When Cu2Ge (#62) is calculated with WC (remark: doubtful: it includes the strain energy of another functional's geometry), the energy relative to the Fm-3m structure is -112.4 meV/atom. When NbOBr2I (#5) is calculated with MACE-MPA-0+D3(BJ) (machine-learned potential), the shear modulus (Hill average) is 12.09 GPa, the Young's modulus (Hill average) is 29.57 GPa and the Poisson's ratio (Hill average) is 0.223. We ran DFT (LDA) on C5H12N2S (#14) and found that its hole mass (harmonic mean over directions) is 3.165 m_e. When Na2VS2F (#12) (+2.25% shear strain between [010] and [100]) is calculated with DFT-PBEsol (remark: doubtful: the result may have an error that comes from the set-up or the analysis), the largest spin moment on one atom is 1.414 μB. When Co4Pd4PtCu4 (#87) is calculated with DFT-PBEsol, the magnetic moment is 0.65 μB/atom. When BaMgAg2V2O8 (#147) (+0.8% uniaxial strain along [0001]) is calculated with PBE0, the calculated band gap is 5.08 eV. When Li2ThAs2 (P-3m1) is calculated with PET-OMat-S (machine-learned potential), the bulk modulus is 52 GPa. We ran DFT-PBEsol on Ca4RuO6 (#167) (-2.4% uniaxial strain along [0001]) and found that its density of states within about 0.4 eV of the Fermi level is 0.267 states/eV per atom, its spin polarisation near the Fermi level is -73.89 %, its largest spin moment on one atom is 1.352 μB, its energy relative to the unstrained cell is 5.054 meV/atom and its uniaxial stress, positive in tension is -5.404 GPa. We ran DFT-HSE06 on Pb5SnS5Te (P3m1) (-1% biaxial strain in the (0001) plane) and found that its calculated smallest direct gap is 0.878 eV. When LuLiSn2 (#129) (on the lattice of LuZnSn2) is calculated with DFT-PBEsol, the density of states within about 0.2 eV of the Fermi level is 0.495 states/eV per atom. We ran DFT-PBEsol on FeGe2 (#140) (-1.5% uniaxial strain along [001]) and found that its reflectance at 589 nm is 50.45 %, its refractive index at 589 nm is 3.798, its extinction coefficient at 589 nm is 2.764, its refractive index at 193 nm is 1.216 and its extinction coefficient at 193 nm is 3.103. When CoNiPt2 (P-6m2) is calculated with EAM (force field), the elastic constant C44 is 54.02 GPa, the Poisson's ratio (Hill average) is 0.387, the longitudinal speed of sound in a polycrystal is 4.275 km/s, the transverse speed of sound in a polycrystal is 1.836 km/s and the elastic Debye temperature is 265.4 K.